Calculated properties

Q: What does HSE06 give for FrMnAlF6 (Imma)?
A: The sizes of the largest moments within atomic spheres (Mn) is 4.24 μB.

Task: estimate the r2SCAN result for NiIr5 (Pmmn).
Answer: largest spin moment within a sphere 0.30 μB